First-principles data

| compound | system | functional | remark | result |
|---|---|---|---|---|
| amorphous multicomponent oxide with In, Ga and Zn cations in a mole ratio of 3:1:2 | 36 In atoms, defect-free, quenched sample 1 | r²SCAN | not checked against measurements; a learned potential made the glass | average initial-state In 1s binding energy shift of the 19 atoms coordinated by 5 O, relative to the average over all In atoms 0.02 eV; average initial-state In 1s binding energy shift of the 15 atoms coordinated by 6 O, relative to the average over all In atoms -0.06 eV |
| amorphous In-Ga-Zn oxide (In:Ga:Zn = 1:4:1) | 12 In atoms, defect-free, quenched sample 2 | r²SCAN | not checked against measurements; a learned potential made the glass | average initial-state In 1s binding energy shift of the 7 atoms coordinated by 5 O, relative to the average over all In atoms 0.08 eV; average initial-state In 1s binding energy shift of the 4 atoms coordinated by 6 O, relative to the average over all In atoms -0.26 eV |
| amorphous InGaZnO4 of low density (4.75 g/cm³) | 24 In atoms, defect-free, quenched sample 6 | r²SCAN | not checked against measurements; a learned potential made the glass | average initial-state In 1s binding energy shift of the 3 atoms coordinated by 4 O, relative to the average over all In atoms 0.39 eV; average initial-state In 1s binding energy shift of the 16 atoms coordinated by 5 O, relative to the average over all In atoms -0.01 eV; average initial-state In 1s binding energy shift of the 5 atoms coordinated by 6 O, relative to the average over all In atoms -0.21 eV |
| amorphous multicomponent oxide with In, Ga and Zn cations in a mole ratio of 5:1:3 | 40 In atoms, defect-free, quenched sample 4 | r²SCAN | not checked against measurements; a learned potential made the glass | average initial-state In 1s binding energy shift of the 18 atoms coordinated by 5 O, relative to the average over all In atoms 0.10 eV; average initial-state In 1s binding energy shift of the 22 atoms coordinated by 6 O, relative to the average over all In atoms -0.08 eV |
| amorphous InGaO_x (In/Ga = 1/1) | 36 In atoms, defect-free, quenched sample 1 | r²SCAN | not checked against measurements; a learned potential made the glass | average initial-state In 1s binding energy shift of the 13 atoms coordinated by 5 O, relative to the average over all In atoms -0.02 eV; average initial-state In 1s binding energy shift of the 20 atoms coordinated by 6 O, relative to the average over all In atoms 0.00 eV |
| amorphous multicomponent oxide with In, Ga and Zn cations in a mole ratio of 1:1:2 | 18 In atoms, defect-free, quenched sample 4 | r²SCAN | not checked against measurements; a learned potential made the glass | average initial-state In 1s binding energy shift of the 7 atoms coordinated by 5 O, relative to the average over all In atoms 0.03 eV; average initial-state In 1s binding energy shift of the 9 atoms coordinated by 6 O, relative to the average over all In atoms -0.15 eV |
| amorphous multicomponent oxide with In, Ga and Zn cations in a mole ratio of 3:1:1 | 42 In atoms, defect-free, quenched sample 2 | r²SCAN | not checked against measurements; a learned potential made the glass | average initial-state In 1s binding energy shift of the 15 atoms coordinated by 5 O, relative to the average over all In atoms 0.10 eV; average initial-state In 1s binding energy shift of the 25 atoms coordinated by 6 O, relative to the average over all In atoms -0.09 eV |